When beta-MoB2 [R-3m, No. 166] is calculated with SOGGA11, the density of states within about 0.4 eV of the Fermi energy is 0.294 states/eV per atom.